Calculated properties

rev-vdW-DF2 gives an ordered monolayer of the phosphonic acid C11H25O4P (R-PO(OH)2 → RPO3H* + ½ H2, R = 11-hydroxyundecyl) on bare RuAl(110) (remark: this kind of calculation missed its lab check; r2SCAN+rVV10's magnetism here may be an artefact) a packing density with the lowest energy per molecule (out of 3.19 and 3.99) of 3.19 molecules/nm².
optB88-vdW on rev-vdW-DF2 geometries gives an ordered monolayer of the aminosilane C14H16F17NSi (O-H* + R-SiMe2(NMe2) → O-SiMe2R* + HNMe2, R = 1H,1H,2H,2H-perfluorodecyl) on hydroxylated α-Al₂O₃(11̄02) with 4.1 μ1-OH and 4.1 bridging OH per nm² (remark: this kind of calculation missed its lab check) a packing density with the lowest energy per molecule (out of 2.05 and 2.74) of 2.05 molecules/nm².
rev-vdW-DF2 gives an ordered monolayer of the amine C6H7N (R-NH2 → RNH2*, R = phenyl) on pristine Rh(111) (remark: this kind of calculation missed its lab check; at one density or more, not every molecule is bonded to the surface) a packing density with the lowest energy per molecule (out of 3.22, 4.02 and 4.6) of 3.22 molecules/nm².
rev-vdW-DF2 gives an ordered monolayer of the alkene C8H8 (Si-H* + R-CH=CH2 → Si-CH2CH2R*, R = phenyl) on H–Si(110) (one H on each surface Si) (remark: this kind of calculation missed its lab check) a packing density with the lowest energy per molecule (out of 3.19 and 4.79) of 4.79 molecules/nm².
BEEF-vdW on rev-vdW-DF2 geometries predicts that an ordered monolayer of the amine C6H7N (R-NH2 → RNH2*, R = phenyl) on pristine Al(111) (remark: this kind of calculation missed its lab check; at one density or more, not every molecule is bonded to the surface) has a packing density with the lowest energy per molecule (out of 3.63, 4.15 and 4.84) of 4.15 molecules/nm².
optB88-vdW on rev-vdW-DF2 geometries predicts that an ordered monolayer of the phosphonic acid C6H7O3P (R-PO(OH)2 → RPO3H* + H*, R = phenyl, H* on a surface anion) on bare hexagonal La₂O₃(0001) (remark: this kind of calculation missed its lab check; at one density or more, protons moved, so the layer isn't quite the equation's product; at one density or more, includes a rearrangement of the surface) has a packing density with the lowest energy per molecule (out of 2.99, 3.74 and 4.99) of 2.99 molecules/nm².
BEEF-vdW on rev-vdW-DF2 geometries predicts that an ordered monolayer of the carboxylic acid C13H23F3O2 (R-COOH → RCOO* + H*, R = 12,12,12-trifluorododecyl, H* on a surface anion) on clean GaN(101̄0) (remark: this kind of calculation missed its lab check) has a packing density with the lowest energy per molecule (out of 2.43, 3.04 and 4.06) of 3.04 molecules/nm².
optB88-vdW on rev-vdW-DF2 geometries predicts that an ordered monolayer of the phosphonic acid C12H27O3P (R-PO(OH)2 → RPO3H* + H*, R = dodecyl, H* on a surface anion) on bare MgO(100) (remark: this kind of calculation missed its lab check; at one density or more, protons moved, so the layer isn't quite the equation's product; at one density or more, the molecules pull a cation off the surface, and may etch it) has a packing density with the lowest energy per molecule (out of 3.25, 3.79 and 4.55) of 4.55 molecules/nm².
optB88-vdW on rev-vdW-DF2 geometries gives an ordered monolayer of the carboxylic acid C9H18O2 (R-COOH → RCOO* + H*, R = octyl, H* on a surface anion) on unpassivated (110) face of rutile-structured SnO₂ (remark: this kind of calculation missed its lab check; sensitive to the slab's thickness; at one density or more, not every molecule is bonded to the surface; at one density or more, protons moved, so the layer isn't quite the equation's product) a packing density with the lowest energy per molecule (out of 2.33, 3.11 and 4.66) of 2.33 molecules/nm².